Relaxed structures from a DFT study of Ca on Zr's site in HfZrO4 (P21)

They can include metastable forms and reference structures, such as a clean host or a free molecule. Learned potentials proposed many of the starting structures, and made any amorphous part.

A periodic cell (CaHf16O64Zr15, charge -2), relaxed in r2SCAN with forces of up to 0.19 eV/Å left:
96
Lattice="-0.0046 0 10.5321 10.0993 0 5.2652 -0.0023 10.1551 5.266" pbc="T T T"
O 2.176 0.49 1.888
Ca 1.205 2.519 2.498
Zr 3.859 0.003 2.809
O 3.029 3.316 3.398
O 5.238 1.283 3.879
O 0.193 6.374 3.853
O 0.11 1.218 3.969
O 0.09 3.882 4.145
O 7.877 0.74 4.555
O 2.84 0.757 4.562
O 2.853 5.822 4.575
Hf 3.885 2.569 5.075
Hf 1.142 0.037 5.428
Hf 6.217 0.012 5.442
Hf 1.165 5.08 5.426
O 2.157 8.266 5.919
O 7.224 3.247 5.961
O 2.184 3.271 5.953
O 9.835 1.208 6.435
O 4.843 1.267 6.477
O 4.853 6.349 6.462
O 4.862 3.818 6.66
O 2.14 0.704 7.186
O 7.191 0.691 7.197
O 2.144 5.763 7.2
O 7.209 5.779 7.2
Zr 6.225 2.539 7.731
Zr 1.185 2.558 7.745
Zr 1.188 7.623 7.727
Zr 6.231 7.621 7.732
Zr 3.854 0.024 8.065
Zr 8.932 0.026 8.069
Zr 3.861 5.089 8.064
Zr 8.946 5.065 8.054
O 2.928 3.231 8.565
O 7.924 3.233 8.604
O 2.909 8.29 8.598
O 7.934 8.331 8.601
O 0.179 1.287 9.145
O 5.223 1.27 9.128
O 0.168 6.352 9.12
O 5.231 6.351 9.118
O 0.23 3.817 9.306
O 5.247 3.821 9.336
O 0.205 8.871 9.324
O 5.246 8.886 9.34
O 7.841 0.746 9.828
O 2.83 0.762 9.825
O 2.842 5.839 9.816
O 7.887 5.842 9.828
Hf 8.928 2.539 10.368
Hf 3.866 2.56 10.372
Hf 3.865 7.615 10.363
Hf 8.922 7.617 10.356
Hf 6.196 0.009 10.701
Hf 1.167 5.076 10.72
Hf 6.228 5.085 10.7
O 7.261 3.295 11.245
O 2.271 3.395 11.159
O 2.193 8.376 11.218
O 7.243 8.356 11.226
O 4.837 1.284 11.742
O 9.893 6.339 11.722
O 4.871 6.359 11.709
O 9.877 1.294 11.78
O 4.907 3.824 11.942
O 4.857 8.89 11.94
O 9.9 8.857 11.937
O 9.926 3.814 11.961
O 7.187 0.702 12.455
O 2.163 5.834 12.453
O 7.211 5.792 12.462
Zr 6.24 2.557 13.016
Zr 6.226 7.629 12.998
Zr 1.169 7.656 12.985
Zr 8.905 0.035 13.347
Zr 3.848 5.064 13.338
Zr 8.924 5.08 13.327
O 7.968 3.238 13.877
O 2.886 8.34 13.87
O 7.935 8.322 13.874
O 5.227 6.358 14.391
O 5.338 3.824 14.6
O 0.173 8.902 14.588
O 5.234 8.895 14.595
O 7.902 5.818 15.107
Hf 3.866 7.61 15.618
Hf 8.923 7.625 15.623
Hf 8.953 2.56 15.657
Hf 6.234 5.078 15.978
Hf 1.154 10.15 15.987
O 7.234 8.35 16.489
O 9.908 6.402 17.007
O 9.811 3.888 17.094
O 4.848 8.88 17.199
O 9.897 8.922 17.186

A periodic cell (CaHf16O64Zr15), relaxed in r2SCAN with forces of up to 0.31 eV/Å left:
96
Lattice="-0.0046 0 10.5321 10.0993 0 5.2652 -0.0023 10.1551 5.266" pbc="T T T"
O 2.136 0.43 1.912
Ca 1.002 2.407 2.558
O 5.237 1.286 3.906
O 0.209 6.379 3.856
O 0.057 1.163 4.013
O 0.108 3.875 4.17
O 2.794 0.865 4.508
O 2.862 5.775 4.496
O 7.886 0.742 4.551
Hf 3.946 2.459 5.238
Hf 1.135 0.036 5.437
Hf 1.178 5.106 5.429
O 7.18 3.22 5.928
O 2.228 3.29 5.881
O 2.15 8.234 5.908
O 9.809 1.196 6.428
O 4.869 1.24 6.51
O 4.848 6.315 6.462
O 4.864 3.778 6.724
O 7.184 0.663 7.205
O 2.189 0.758 7.163
O 7.196 5.747 7.181
O 2.164 5.763 7.199
Zr 1.187 7.632 7.724
Zr 6.234 7.6 7.741
Zr 6.286 2.529 7.754
Zr 1.183 2.558 7.76
Zr 3.863 5.095 8.093
Zr 8.952 5.073 8.067
Zr 3.847 10.151 8.072
O 7.988 3.213 8.579
O 2.906 8.288 8.614
O 7.928 8.331 8.608
O 2.877 3.27 8.726
O 0.178 1.298 9.139
O 5.22 1.268 9.142
O 0.176 6.344 9.149
O 5.23 6.346 9.139
O 5.313 3.806 9.319
O 0.208 8.85 9.328
O 5.23 8.887 9.344
O 0.252 3.803 9.353
O 2.828 0.786 9.843
O 7.81 0.755 9.832
O 2.84 5.818 9.845
O 7.917 5.84 9.808
Hf 4.005 2.525 10.331
Hf 8.932 2.533 10.398
Hf 3.85 7.628 10.366
Hf 8.941 7.617 10.358
Hf 6.269 5.102 10.695
Hf 1.097 5.161 10.722
Hf 6.245 10.137 10.697
O 7.251 8.348 11.224
O 2.206 8.43 11.229
O 7.295 3.308 11.251
O 2.439 3.394 11.506
O 9.894 6.34 11.739
O 4.884 6.389 11.723
O 4.841 1.277 11.76
O 9.894 1.299 11.802
O 4.997 3.871 11.895
O 4.861 8.895 11.947
O 9.894 8.851 11.931
O 9.956 3.815 11.995
O 2.169 5.912 12.392
O 7.188 0.729 12.463
O 7.228 5.819 12.453
Zr 6.227 2.555 13.016
O 2.878 3.388 12.958
Zr 1.163 7.678 12.994
Zr 6.243 7.658 13.001
Zr 3.909 5.216 13.223
Zr 8.913 5.091 13.335
Zr 8.906 10.144 13.344
Zr 8.9 0.033 13.351
Zr 3.844 10.144 13.359
O 7.903 3.287 13.91
O 2.892 8.329 13.88
O 7.938 8.319 13.893
O 5.282 6.359 14.402
O 5.008 3.807 14.584
O 0.175 8.909 14.584
O 5.228 8.888 14.612
O 7.898 5.807 15.122
Hf 3.869 7.583 15.634
Hf 8.909 7.632 15.631
Hf 8.946 2.557 15.655
Hf 6.208 5.05 15.967
Hf 1.154 10.139 15.99
Hf 6.207 10.135 15.992
O 7.234 8.354 16.511
O 9.896 6.419 17.019
O 9.835 3.895 17.087
O 4.839 8.858 17.212
O 9.896 8.932 17.184

A periodic cell (CaHf16O64Zr15, charge -1, atomic moments summing to 0.9 μB), relaxed in r2SCAN with forces of up to 0.12 eV/Å left:
96
Lattice="-0.0046 0 10.5321 10.0993 0 5.2652 -0.0023 10.1551 5.266" pbc="T T T"
O 2.172 0.485 1.888
Ca 1.177 2.513 2.498
Zr 3.856 0 2.807
O 3.005 3.339 3.414
O 5.238 1.287 3.877
O 0.192 6.371 3.854
O 0.103 1.21 3.976
O 0.098 3.876 4.152
O 7.877 0.735 4.554
O 2.838 0.768 4.557
O 2.851 5.825 4.57
Hf 3.923 2.556 5.085
Hf 1.143 0.033 5.424
Hf 6.219 0.005 5.443
Hf 1.154 5.096 5.427
O 2.163 8.266 5.921
O 7.219 3.247 5.96
O 2.21 3.279 5.958
O 9.833 1.21 6.434
O 4.843 1.266 6.479
O 4.854 6.348 6.467
O 4.858 3.814 6.668
O 2.137 0.707 7.185
O 7.187 0.689 7.197
O 2.146 5.763 7.198
O 7.211 5.781 7.2
Zr 1.151 2.544 7.747
Zr 6.237 2.538 7.731
Zr 1.179 7.626 7.732
Zr 6.236 7.623 7.736
Zr 3.85 0.018 8.06
Zr 8.931 0.024 8.068
Zr 3.866 5.107 8.065
Zr 8.945 5.062 8.056
O 2.904 3.238 8.578
O 7.931 3.235 8.6
O 2.907 8.29 8.598
O 7.939 8.328 8.602
O 0.175 1.282 9.146
O 5.219 1.271 9.125
O 0.168 6.348 9.123
O 5.232 6.354 9.124
O 0.235 3.812 9.311
O 5.248 3.822 9.331
O 0.206 8.866 9.323
O 5.245 8.89 9.336
O 7.838 0.745 9.826
O 2.829 0.762 9.822
O 2.841 5.84 9.813
O 7.886 5.841 9.829
Hf 3.911 2.539 10.358
Hf 8.922 2.536 10.364
Hf 3.871 7.617 10.363
Hf 8.92 7.618 10.356
Hf 6.203 0 10.705
Hf 1.151 5.1 10.709
Hf 6.232 5.086 10.702
O 2.281 3.388 11.144
O 7.252 3.295 11.244
O 2.196 8.373 11.221
O 7.242 8.356 11.227
O 4.842 1.279 11.743
O 9.891 6.342 11.727
O 4.871 6.36 11.715
O 9.875 1.294 11.781
O 4.884 3.816 11.946
O 4.855 8.888 11.938
O 9.9 8.858 11.933
O 9.93 3.813 11.961
O 2.167 5.82 12.446
O 7.187 0.701 12.456
O 7.208 5.792 12.463
Zr 6.248 2.558 13.014
Zr 6.232 7.637 12.996
Zr 1.163 7.656 12.989
Zr 8.902 0.029 13.345
Zr 3.869 5.102 13.335
Zr 8.918 5.081 13.327
O 7.972 3.235 13.874
O 2.887 8.331 13.87
O 7.938 8.322 13.874
O 5.234 6.365 14.4
O 5.329 3.83 14.593
O 0.179 8.899 14.585
O 5.237 8.898 14.591
O 7.904 5.815 15.106
Hf 3.88 7.614 15.623
Hf 8.92 7.628 15.621
Hf 8.945 2.559 15.659
Hf 6.239 5.079 15.981
Hf 1.15 10.151 15.985
O 7.232 8.347 16.492
O 9.911 6.405 17.007
O 9.812 3.892 17.086
O 4.846 8.877 17.196
O 9.897 8.92 17.185

A periodic cell (CaHf32O128Zr31, charge -2), relaxed in r2SCAN:
192
Lattice="10.1016 -10.1551 -0.0009 -10.1016 -10.1551 0.0009 -10.097 0 -10.5312" pbc="T T T"
Hf -13.959 -15.239 -10.353
Hf -13.982 -10.144 -10.353
Hf -8.922 -10.137 -10.36
Hf -3.866 -10.145 -10.357
Hf -13.973 -5.065 -10.354
Hf -8.913 -5.068 -10.357
Hf -8.92 -15.237 -10.345
Hf -19.032 -10.159 -10.337
O -7.816 -16.911 -9.907
O -7.928 -1.889 -9.873
O -2.848 -11.953 -9.837
O -12.941 -11.948 -9.83
O -7.886 -11.923 -9.834
O -12.927 -6.863 -9.822
O -7.893 -6.878 -9.832
O -2.88 -6.91 -9.85
O -0.256 -8.945 -9.366
O -10.277 -13.91 -9.321
O -5.224 -13.943 -9.348
O -15.345 -8.869 -9.321
O -10.292 -8.866 -9.322
O -5.253 -8.88 -9.333
O -10.291 -3.814 -9.331
O -5.236 -3.807 -9.333
O -10.386 -16.421 -9.244
O -5.181 -16.478 -9.119
O -15.328 -11.425 -9.127
O -10.276 -11.391 -9.128
O -5.228 -11.415 -9.122
O -0.188 -11.45 -9.123
O -10.267 -6.337 -9.123
O -5.233 -6.342 -9.124
O -7.92 -19.825 -8.639
O -12.984 -14.533 -8.605
O -7.926 -14.478 -8.61
O -2.879 -14.514 -8.602
O -2.906 -9.463 -8.596
O -12.991 -9.445 -8.605
O -7.942 -9.437 -8.605
O -7.941 -4.391 -8.597
Zr -13.956 -12.691 -8.063
Zr -8.915 -12.667 -8.067
Zr -3.864 -12.677 -8.062
Zr -8.909 -7.597 -8.059
Zr -3.858 -7.615 -8.065
Zr -8.904 -2.526 -8.068
Ca -8.891 -17.785 -8.033
Zr -13.96 -7.594 -8.048
Zr -11.246 -15.245 -7.742
Zr -6.242 -15.239 -7.715
Zr -16.339 -10.151 -7.722
Zr -11.28 -10.131 -7.727
Zr -6.231 -10.14 -7.732
Zr -1.156 -10.124 -7.725
Zr -11.275 -5.066 -7.733
Zr -6.221 -5.064 -7.73
O -12.255 -11.969 -7.191
O -7.206 -11.965 -7.181
O -2.152 -11.987 -7.186
O -12.224 -6.918 -7.195
O -7.196 -6.908 -7.189
O -2.164 -6.918 -7.196
O -7.178 -1.873 -7.194
O -7.058 -16.98 -7.12
O -9.91 -13.934 -6.673
O -4.864 -13.947 -6.662
O -14.953 -8.873 -6.652
O -9.911 -8.872 -6.665
O -4.886 -8.873 -6.668
O -9.91 -3.809 -6.672
O -4.864 -3.803 -6.67
O 0.115 -8.939 -6.554
O -4.748 -16.484 -6.451
O -14.943 -11.422 -6.456
O -9.907 -11.403 -6.462
O -4.853 -11.408 -6.461
O 0.215 -11.44 -6.469
O -9.889 -6.337 -6.465
O -4.85 -6.337 -6.462
O 0.097 -6.273 -6.376
O -2.184 -14.49 -5.962
O -12.295 -9.404 -5.959
O -7.254 -9.403 -5.962
O -2.25 -9.405 -5.971
O 2.85 -9.399 -5.967
O -7.238 -4.345 -5.958
O -2.212 -4.305 -5.971
O -7.257 -14.455 -5.949
Hf -6.207 -17.741 -5.451
Hf -11.272 -12.688 -5.441
Hf -6.221 -12.683 -5.433
Hf -1.168 -12.683 -5.442
Hf -11.265 -7.603 -5.432
Hf -6.218 -7.603 -5.43
Hf -1.165 -7.618 -5.429
Hf -6.221 -2.534 -5.432
Hf -8.931 -15.229 -5.094
Hf -3.862 -15.211 -5.088
Hf -13.979 -10.141 -5.091
Hf -8.926 -10.147 -5.09
Hf -3.884 -10.147 -5.091
Hf 1.153 -10.122 -5.104
Hf -8.923 -5.065 -5.096
Hf -3.864 -5.069 -5.099
O -2.849 -11.952 -4.565
O -7.898 -11.943 -4.561
O 2.203 -11.949 -4.573
O -7.901 -6.87 -4.576
O -2.847 -6.863 -4.557
O 2.202 -6.87 -4.555
O -2.842 -1.788 -4.563
O -2.825 -17.017 -4.548
O -5.241 -13.946 -4.06
O -0.189 -13.947 -4.071
O -10.29 -8.872 -4.065
O -5.249 -8.871 -4.06
O 4.869 -8.875 -4.054
O -5.236 -3.797 -4.067
O -0.193 -3.797 -4.067
O -0.212 -8.866 -4.014
O -5.216 -16.488 -3.86
O -0.172 -16.488 -3.873
O -10.281 -11.413 -3.859
O -5.234 -11.413 -3.852
O -0.182 -11.408 -3.865
O 4.874 -11.413 -3.861
O -5.228 -6.331 -3.865
O -0.17 -6.337 -3.816
O 2.163 -14.515 -3.35
O -2.882 -19.594 -3.346
O -7.943 -14.514 -3.327
O -2.88 -14.51 -3.333
O -7.943 -9.449 -3.342
O -2.898 -9.445 -3.333
O 2.156 -9.44 -3.345
O -2.887 -4.363 -3.339
Zr -3.853 -17.757 -2.789
Zr -8.916 -12.674 -2.794
Zr -3.863 -12.673 -2.793
Zr 1.191 -12.673 -2.803
Zr -8.909 -7.597 -2.794
Zr -3.868 -7.595 -2.797
Zr 1.189 -7.6 -2.787
Zr -3.861 -2.519 -2.798
Zr -6.229 -15.218 -2.471
Zr -1.168 -15.22 -2.464
Zr -11.281 -10.136 -2.455
Zr -6.236 -10.132 -2.453
Zr -1.182 -10.13 -2.458
Zr 3.872 -10.129 -2.474
Zr -6.232 -5.056 -2.464
Zr -1.179 -5.061 -2.46
O -7.172 -6.917 -1.968
O -2.147 -17.049 -1.913
O -7.199 -11.984 -1.926
O -2.154 -11.975 -1.921
O 2.896 -11.965 -1.931
O -2.156 -6.905 -1.915
O 2.903 -6.902 -1.92
O -2.154 -1.833 -1.921
O -4.862 -13.957 -1.404
O 0.176 -13.945 -1.411
O -9.922 -8.87 -1.406
O -4.855 -8.881 -1.402
O 0.187 -8.874 -1.384
O 5.231 -8.871 -1.401
O -4.858 -3.795 -1.409
O 0.19 -3.801 -1.4
O -4.85 -16.488 -1.2
O 0.235 -16.49 -1.242
O -9.909 -11.419 -1.2
O -4.852 -11.414 -1.194
O 0.2 -11.409 -1.198
O 5.247 -11.409 -1.198
O -4.848 -6.33 -1.196
O 0.199 -6.335 -1.182
O -2.196 -14.484 -0.695
O 2.843 -14.45 -0.728
O -7.261 -9.394 -0.706
O -2.2 -9.408 -0.688
O 2.85 -9.398 -0.703
O 7.883 -9.414 -0.718
O 2.869 -4.352 -0.697
O -2.192 -4.334 -0.692
Hf -6.22 -12.698 -0.169
Hf -1.164 -12.686 -0.166
Hf 3.878 -12.687 -0.173
Hf -6.229 -7.595 -0.161
Hf -1.169 -7.606 -0.161
Hf 3.887 -7.604 -0.17
Hf -1.167 -2.532 -0.162
Hf -1.14 -17.75 -0.145

A periodic cell (CaHf32O128Zr31), relaxed in r2SCAN with forces of up to 0.10 eV/Å left:
192
Lattice="10.1016 -10.1551 -0.0009 -10.1016 -10.1551 0.0009 -10.097 0 -10.5312" pbc="T T T"
Hf -8.925 -10.126 -10.365
Hf -3.868 -10.141 -10.366
Hf -13.919 -5.054 -10.379
Hf -8.908 -5.067 -10.355
Hf -13.961 -15.239 -10.349
Hf -8.992 -15.135 -10.343
Hf -19.02 -10.175 -10.342
Hf -13.955 -10.167 -10.35
O -7.923 -1.901 -9.878
O -12.947 -11.947 -9.825
O -7.896 -11.901 -9.843
O -2.833 -11.944 -9.842
O -12.893 -6.868 -9.834
O -7.888 -6.881 -9.837
O -2.866 -6.904 -9.845
O -7.627 -16.906 -9.554
O -5.211 -13.915 -9.352
O -0.281 -8.965 -9.377
O -10.3 -13.886 -9.325
O -15.329 -8.872 -9.315
O -10.289 -8.861 -9.326
O -5.254 -8.873 -9.34
O -10.283 -3.816 -9.331
O -5.232 -3.806 -9.332
O -10.336 -16.411 -9.246
O -5.077 -16.429 -9.182
O -0.184 -11.46 -9.126
O -15.327 -11.425 -9.128
O -10.286 -11.381 -9.14
O -5.23 -11.407 -9.129
O -10.262 -6.338 -9.113
O -5.23 -6.342 -9.118
O -7.925 -14.398 -8.671
O -7.943 -19.851 -8.631
O -12.986 -14.534 -8.603
O -2.867 -14.492 -8.623
O -2.926 -9.48 -8.596
O -12.99 -9.431 -8.603
O -7.945 -9.438 -8.605
O -7.933 -4.391 -8.596
O -7.187 -16.921 -8.115
Zr -13.962 -12.694 -8.053
Zr -8.921 -12.633 -8.068
Zr -3.841 -12.646 -8.076
Zr -13.964 -7.598 -8.067
Zr -8.906 -7.598 -8.057
Zr -3.863 -7.619 -8.06
Zr -8.901 -2.529 -8.065
Ca -9.085 -17.901 -7.974
Zr -6.18 -15.083 -7.852
Zr -11.262 -15.249 -7.734
Zr -16.345 -10.162 -7.732
Zr -1.197 -10.169 -7.726
Zr -11.277 -10.127 -7.733
Zr -6.234 -10.136 -7.737
Zr -11.275 -5.061 -7.735
Zr -6.224 -5.07 -7.725
O -12.259 -11.964 -7.19
O -7.193 -11.979 -7.194
O -2.146 -11.999 -7.178
O -12.3 -6.877 -7.162
O -7.208 -6.899 -7.167
O -2.146 -6.934 -7.208
O -7.179 -1.859 -7.179
O -9.91 -13.937 -6.688
O -4.813 -13.946 -6.675
O -9.92 -8.868 -6.666
O -4.9 -8.873 -6.667
O -9.914 -3.823 -6.668
O -4.868 -3.803 -6.662
O -14.952 -8.869 -6.634
O -5.08 -16.498 -6.488
O 0.216 -11.469 -6.465
O -14.949 -11.421 -6.452
O -9.903 -11.399 -6.468
O -4.859 -11.415 -6.465
O 0.053 -9.001 -6.518
O -9.909 -6.348 -6.451
O -4.844 -6.34 -6.454
O 0.096 -6.288 -6.378
O -7.247 -14.501 -6.047
O -2.195 -14.508 -5.956
O -12.284 -9.41 -5.962
O -7.262 -9.403 -5.96
O -2.287 -9.402 -5.974
O 2.805 -9.299 -6.029
O -2.215 -4.309 -5.975
O -7.245 -4.343 -5.948
Hf -11.267 -12.691 -5.448
Hf -6.223 -12.7 -5.447
Hf -1.169 -12.705 -5.434
Hf -11.267 -7.611 -5.424
Hf -6.218 -7.608 -5.427
Hf -1.182 -7.627 -5.42
Hf -6.217 -2.54 -5.424
Hf -6.146 -17.854 -5.31
Hf -3.888 -15.251 -5.114
Hf -8.926 -15.208 -5.126
Hf -13.94 -10.175 -5.097
Hf -3.899 -10.159 -5.09
Hf -8.927 -10.144 -5.088
Hf 1.141 -10.138 -5.105
Hf -8.922 -5.077 -5.091
Hf -3.873 -5.06 -5.093
O 2.233 -6.859 -4.707
O -2.874 -17.05 -4.585
O -7.896 -11.956 -4.58
O -2.85 -11.96 -4.568
O 2.217 -11.929 -4.561
O -2.849 -6.854 -4.561
O -2.836 -1.801 -4.564
O -7.886 -6.866 -4.521
O -5.242 -13.982 -4.089
O -0.185 -13.952 -4.056
O -10.284 -8.867 -4.057
O -5.252 -8.881 -4.051
O -5.239 -3.802 -4.055
O -0.191 -3.797 -4.075
O -0.204 -8.87 -4.011
O 4.891 -8.908 -4.029
O -0.185 -16.493 -3.853
O -10.275 -11.414 -3.864
O -5.245 -11.439 -3.856
O -0.18 -11.409 -3.87
O 4.885 -11.421 -3.853
O -5.244 -6.344 -3.853
O -5.199 -16.524 -3.83
O -0.133 -6.339 -3.834
O -2.871 -19.598 -3.35
O -7.922 -14.521 -3.368
O -2.891 -14.54 -3.363
O 2.197 -9.407 -3.392
O 2.163 -14.51 -3.339
O -7.937 -9.447 -3.329
O -2.895 -9.445 -3.338
O -2.882 -4.371 -3.336
Zr -3.817 -17.768 -2.754
Zr -8.912 -12.68 -2.806
Zr -3.863 -12.689 -2.809
Zr 1.189 -12.668 -2.813
Zr -8.913 -7.6 -2.777
Zr -3.837 -7.593 -2.821
Zr 1.194 -7.601 -2.803
Zr -3.853 -2.53 -2.791
Zr -6.223 -15.221 -2.471
Zr -1.178 -15.207 -2.464
Zr -6.234 -10.152 -2.456
Zr 3.87 -10.151 -2.454
Zr -11.272 -10.141 -2.451
Zr -1.18 -10.128 -2.464
Zr -1.154 -5.064 -2.476
Zr -6.235 -5.054 -2.45
O 2.913 -6.911 -1.96
O -2.118 -17.039 -1.921
O -7.201 -11.981 -1.928
O -2.159 -11.983 -1.932
O 2.891 -11.972 -1.926
O -2.125 -6.916 -1.936
O -2.151 -1.829 -1.92
O -7.223 -6.88 -1.795
O -4.858 -13.96 -1.413
O 0.184 -13.938 -1.387
O -9.919 -8.869 -1.4
O -4.835 -8.88 -1.392
O 0.208 -8.868 -1.405
O 5.23 -8.881 -1.406
O -4.863 -3.802 -1.399
O 0.214 -3.8 -1.411
O -4.841 -16.498 -1.191
O 0.27 -16.489 -1.199
O -9.902 -11.419 -1.207
O -4.848 -11.415 -1.198
O 0.199 -11.402 -1.211
O 5.243 -11.419 -1.196
O -4.79 -6.336 -1.237
O 0.219 -6.333 -1.19
O -2.196 -14.478 -0.702
O 2.843 -14.466 -0.705
O -7.244 -9.369 -0.692
O -2.179 -9.423 -0.69
O 2.85 -9.402 -0.713
O 7.871 -9.392 -0.733
O 2.876 -4.364 -0.708
O -2.152 -4.334 -0.712
Hf -6.215 -12.707 -0.172
Hf -1.183 -12.656 -0.179
Hf 3.86 -12.67 -0.175
Hf -6.082 -7.63 -0.211
Hf -1.145 -7.602 -0.171
Hf 3.886 -7.606 -0.173
Hf -1.147 -2.534 -0.167
Hf -1.14 -17.754 -0.144

A periodic cell (CaHf16O64Zr15), relaxed in r2SCAN with forces of up to 0.41 eV/Å left:
96
Lattice="-0.0046 0 10.5321 10.0993 0 5.2652 -0.0023 10.1551 5.266" pbc="T T T"
O 2.301 0.861 1.738
Ca 1.08 2.637 2.682
Zr 3.99 0.004 2.851
O 2.992 3.378 3.443
O 0.165 6.384 3.841
O 5.277 1.282 3.88
O 0.097 1.222 4.018
O 0.032 3.923 4.227
O 2.832 0.778 4.49
O 7.922 0.742 4.571
O 2.815 5.88 4.575
Hf 3.883 2.576 5.072
Hf 1.146 0.044 5.433
Hf 6.263 0.007 5.452
Hf 1.158 5.109 5.455
O 2.221 3.32 6.035
O 7.254 3.285 5.96
O 2.206 8.409 5.975
O 9.82 1.248 6.486
O 4.86 1.265 6.454
O 4.836 6.351 6.462
O 4.843 3.811 6.652
O 2.168 0.741 7.152
O 7.184 0.697 7.199
O 2.141 5.81 7.218
O 7.186 5.762 7.203
Zr 1.176 2.581 7.739
Zr 6.254 2.559 7.689
Zr 6.247 7.591 7.747
Zr 1.188 7.667 7.704
Zr 8.934 0.052 8.058
Zr 3.841 5.075 8.072
Zr 8.914 5.075 8.073
O 7.967 3.212 8.584
O 2.885 8.396 8.602
O 7.948 8.353 8.592
O 2.84 3.248 8.81
O 5.264 1.263 9.116
O 5.17 6.349 9.114
O 0.139 6.399 9.12
O 0.216 1.31 9.16
O 5.29 3.811 9.269
O 0.243 3.85 9.344
O 0.21 8.899 9.296
O 5.258 8.893 9.328
O 2.95 0.531 9.737
O 7.858 0.732 9.842
O 2.798 5.829 9.833
O 7.838 5.878 9.812
Hf 4.025 2.398 10.279
Hf 8.926 7.642 10.342
Hf 8.894 2.533 10.407
Hf 3.85 7.614 10.359
Hf 1.146 0.072 10.647
Hf 6.185 5.092 10.684
Hf 1.006 5.268 10.653
O 7.208 3.308 11.235
O 2.179 8.355 11.215
O 7.261 8.357 11.232
O 2.256 2.103 11.424
O 4.843 6.352 11.713
O 9.885 6.375 11.722
O 4.904 1.231 11.755
O 9.894 1.322 11.807
O 4.768 3.784 11.862
O 4.874 8.859 11.898
O 9.944 8.92 11.909
O 9.918 3.833 11.999
O 2.101 5.707 12.401
O 7.22 0.733 12.456
O 7.173 5.761 12.457
Zr 6.238 2.586 12.996
Zr 6.222 7.618 12.996
Zr 1.164 7.651 12.995
Zr 8.912 0.054 13.341
Zr 8.882 5.093 13.322
Zr 3.867 10.125 13.261
Zr 3.829 5.096 13.357
O 2.923 8.243 13.806
O 7.977 3.237 13.873
O 7.933 8.338 13.853
O 5.226 6.356 14.406
O 5.332 3.826 14.572
O 0.214 8.923 14.571
O 5.258 8.882 14.578
O 7.896 5.841 15.104
Hf 3.863 7.646 15.623
Hf 8.898 7.692 15.593
Hf 8.967 2.575 15.675
Hf 6.215 5.102 15.961
Hf 6.239 10.113 15.973
O 7.232 8.342 16.505
O 9.848 6.468 17
O 9.914 3.944 17.083
O 4.879 8.867 17.222
O 9.908 8.955 17.176

A periodic cell (CaHf16O64Zr15, charge -1, net moment 1 μB), relaxed in HSE06:
96
Lattice="-0.0046 0 10.5321 10.0993 0 5.2652 -0.0023 10.1551 5.266" pbc="T T T"
O 2.203 0.522 1.878
Ca 1.168 2.5 2.542
O 3.01 3.34 3.365
O 5.231 1.28 3.849
O 0.182 6.364 3.839
O 0.092 1.203 3.973
O 0.074 3.875 4.161
O 7.891 0.742 4.549
O 2.836 0.761 4.545
O 2.857 5.825 4.562
Hf 3.883 2.56 5.059
Hf 1.142 0.025 5.429
Hf 6.225 0.002 5.432
Hf 1.164 5.077 5.437
O 2.151 8.268 5.935
O 2.192 3.273 5.981
O 7.223 3.257 5.962
O 9.852 1.215 6.447
O 4.857 1.267 6.464
O 4.857 6.347 6.479
O 4.854 3.813 6.667
O 2.162 0.724 7.183
O 7.208 0.709 7.189
O 2.16 5.782 7.205
O 7.222 5.79 7.204
Zr 1.177 2.546 7.742
Zr 6.248 2.541 7.694
Zr 1.188 7.628 7.72
Zr 6.23 7.609 7.753
Zr 3.848 0.005 8.053
Zr 8.93 0.023 8.066
Zr 3.856 5.09 8.066
Zr 8.937 5.051 8.063
Zr 3.85 10.147 8.071
O 7.926 3.237 8.592
O 2.892 3.25 8.641
O 2.884 8.312 8.606
O 7.914 8.354 8.609
O 0.185 1.285 9.139
O 5.23 1.271 9.094
O 5.213 6.344 9.116
O 0.161 6.355 9.115
O 0.245 3.812 9.328
O 5.281 3.817 9.292
O 0.191 8.866 9.313
O 5.231 8.878 9.34
O 7.847 0.735 9.821
O 2.855 0.762 9.811
O 2.837 5.834 9.81
O 7.884 5.844 9.82
Hf 4.012 2.507 10.312
Hf 8.911 2.526 10.375
Hf 3.854 7.607 10.367
Hf 8.918 7.617 10.354
Hf 6.229 5.093 10.703
Hf 1.097 5.175 10.69
O 2.271 3.368 11.121
O 7.234 8.348 11.242
O 2.176 8.354 11.236
O 7.231 3.296 11.254
O 4.882 1.264 11.734
O 9.898 6.339 11.735
O 4.875 6.358 11.731
O 9.894 1.297 11.793
O 4.846 3.803 11.91
O 9.903 8.862 11.946
O 9.931 3.812 11.991
O 4.859 8.888 11.953
O 2.163 5.786 12.434
O 7.221 0.727 12.459
O 7.219 5.8 12.466
Zr 6.24 2.549 13.015
Zr 1.161 7.649 12.999
Zr 6.219 7.631 12.999
Zr 8.909 5.072 13.326
Zr 8.912 0.032 13.355
Zr 3.86 5.08 13.356
O 7.959 3.251 13.872
O 2.87 8.342 13.864
O 7.908 8.346 13.878
O 5.233 6.366 14.398
O 5.327 3.83 14.577
O 0.173 8.896 14.579
O 5.221 8.899 14.591
O 7.916 5.817 15.099
Hf 3.865 7.613 15.63
Hf 8.905 7.643 15.618
Hf 8.955 2.555 15.661
Hf 6.234 5.085 15.978
Hf 1.17 10.149 15.989
Hf 6.222 10.129 15.981
O 7.222 8.339 16.513
O 9.901 6.428 17.014
O 9.836 3.907 17.101
O 4.856 8.868 17.223
O 9.9 8.927 17.205
